Simulation summary

compound; space group; system; functional; remark; result
Nb10C7 (niobium carbide); C2/m; -; GGA-PBEsol; -; DOS near EF (about ±0.4 eV) 0.441 states/eV per atom
AgCu2MnSe4; I-42m; -; r²SCAN; -; "DOS near EF (about ±0.4 eV) 0.548 states/eV per atom; spin polarization near EF 41.03 %; largest local magnetic moment (spin contribution) 3.314 Bohr magnetons"
intermetallic Y3Rh8Ga; Cm; -; HSEsol; -; DOS near EF (about ±0.4 eV) 0.662 states/eV per atom
ordered Mg0.5Zn0.5Pd; P4/mmm; -; HSEsol+SOC; -; DOS near EF (about ±0.4 eV) 0.183 states/eV per atom
intermetallic Y3Au2Ga; P4/mmm; -; GGA-PBEsol; -; "DOS near EF (about ±0.4 eV) 0.659 states/eV per atom; G_VRH 35.74 GPa; Young's modulus (Voigt–Reuss–Hill average) 94.26 GPa; stiffness matrix element C11 124.3 GPa; stiffness matrix element C12 65.59 GPa; stiffness matrix element C13 69.32 GPa"
Hf3Co2PtGe3 (hafnium cobalt platinum germanide); Amm2; -; r²SCAN; -; DOS near EF (about ±0.4 eV) 0.595 states/eV per atom
Ba3In2Sn3; Cmcm; Cd substituting for Sn (9-fold site), 16.7% Cd; HSE12s; -; DOS near EF (about ±0.4 eV) 0.359 states/eV per atom
Ir7Ga; Fm-3m; neutral Ir-on-Ga antisite, 32-atom cell; OFR2; -; DOS near EF (about ±0.4 eV) 0.832 states/eV per atom
Ti3WSi8; C222; neutral Si vacancy (next to 5 Si, 3 Ti and 2 W), 24-atom cell; LDA; -; DOS near EF (about ±0.4 eV) 0.424 states/eV per atom
omega-titanium; -; niobium at a substitutional site (11-fold site), 1 of 48 replaced; r2SCAN+D3(BJ)+SOC; -; DOS near EF (about ±0.4 eV) 1.022 states/eV per atom
PbGeSi14C4; P1; -; GGA-PBEsol; doubtful: it relaxed to a cell whose proportions differ from the given one's by over 8%; "DOS near EF (about ±0.4 eV) 0.087 states/eV per atom; excess enthalpy over a mechanical mixture of Cm GeSi7C2 and Cm PbSi7C2 0.483 meV/atom"
NbWMo2Si8 (niobium tungsten molybdenum silicide); I4/mmm; neutral antisite niobium on the molybdenum sublattice, simulation box of 24 atoms; r2SCAN-L; -; DOS near EF (about ±0.4 eV) 0.260 states/eV per atom
BaCo2Ga9; P6/mmm; neutral Ga vacancy (10-fold site), 24-atom cell; GGA-PBEsol; -; DOS near EF (about ±0.4 eV) 0.358 states/eV per atom
intermetallic YPdZn4; F-43m; tantalum on the yttrium site, 1 of 4 replaced; HSE; -; DOS near EF (about ±0.4 eV) 0.282 states/eV per atom
TiCoPtCu; Pmmm; Zn substituting for Pt, 1 in 8; r²SCAN; -; DOS near EF (about ±0.4 eV) 0.583 states/eV per atom
Mg2ZrRh4Ge; P4/mmm; Nb substituting for Zr, 1 in 4; r²SCAN; -; DOS near EF (about ±0.4 eV) 0.319 states/eV per atom